At the r2SCAN+rVV10 level, PaEuAs2 (#166) shows an average volume of europium atoms by Bader partitioning of 20.2 Å3, an average volume of protactinium atoms by Bader partitioning of 22.1 Å3 and an average volume of arsenic atoms by Bader partitioning of 31.0 Å3. According to r2SCAN+rVV10, CeAgKCl6 (#163) has an average volume of potassium atoms by Bader partitioning of 21.4 Å3, an average volume of silver atoms by Bader partitioning of 19.0 Å3, an average volume of cerium atoms by Bader partitioning of 17.7 Å3 and an average volume of chlorine atoms by Bader partitioning of 34.5 Å3. According to r2SCAN+rVV10, SnRb2Te5 (#140) has an average volume of rubidium atoms by Bader partitioning of 27.6 Å3, an average volume of tin atoms by Bader partitioning of 24.2 Å3 and an average volume of tellurium atoms by Bader partitioning of 42.5 Å3. At the r2SCAN meta-GGA level, RhCa2H5 (#107) shows an average volume of calcium atoms by Bader partitioning of 13.7 Å3, an average volume of rhodium atoms by Bader partitioning of 23.2 Å3 and an average volume of hydrogen atoms by Bader partitioning of 8.5 Å3. According to r2SCAN+rVV10, AuRbGeSe3 (#12) has an average volume of rubidium atoms by Bader partitioning of 30.8 Å3, an average volume of gold atoms by Bader partitioning of 30.2 Å3, an average volume of germanium atoms by Bader partitioning of 15.3 Å3 and an average volume of selenium atoms by Bader partitioning of 34.9 Å3. At the r2SCAN meta-GGA level, La5Co2Al2 (Pbam) shows an average volume of lanthanum atoms by Bader partitioning of 27.1 Å3, an average volume of cobalt atoms by Bader partitioning of 21.2 Å3 and an average volume of aluminum atoms by Bader partitioning of 25.9 Å3. At the r2SCAN meta-GGA level, CrSnSe2 (R-3m) shows an average volume of chromium atoms by Bader partitioning of 10.2 Å3, an average volume of tin atoms by Bader partitioning of 31.5 Å3 and an average volume of selenium atoms by Bader partitioning of 26.8 Å3. At the r2SCAN meta-GGA level, Sn2Pd9Hf (#123) shows an average volume of hafnium atoms by Bader partitioning of 12.3 Å3, an average volume of palladium atoms by Bader partitioning of 16.4 Å3 and an average volume of tin atoms by Bader partitioning of 15.7 Å3. According to r2SCAN+rVV10, K2Li3I5 (C2/m) has an average volume of potassium atoms by Bader partitioning of 22.6 Å3, an average volume of lithium atoms by Bader partitioning of 4.2 Å3 and an average volume of iodine atoms by Bader partitioning of 55.7 Å3. According to r2SCAN meta-GGA, PtRh5V6 (#71) has an average volume of vanadium atoms by Bader partitioning of 9.9 Å3, an average volume of rhodium atoms by Bader partitioning of 17.1 Å3 and an average volume of platinum atoms by Bader partitioning of 19.4 Å3. According to r2SCAN+rVV10, Au3Ba6IBr2 (#12) has an average volume of barium atoms by Bader partitioning of 31.2 Å3, an average volume of gold atoms by Bader partitioning of 45.5 Å3, an average volume of iodine atoms by Bader partitioning of 52.3 Å3 and an average volume of bromine atoms by Bader partitioning of 44.6 Å3. According to r2SCAN meta-GGA, Cs4EuMg3F12 (R-3m) has an average volume of cesium atoms by Bader partitioning of 33.3 Å3, an average volume of europium atoms by Bader partitioning of 18.4 Å3, an average volume of magnesium atoms by Bader partitioning of 4.5 Å3 and an average volume of fluorine atoms by Bader partitioning of 15.6 Å3.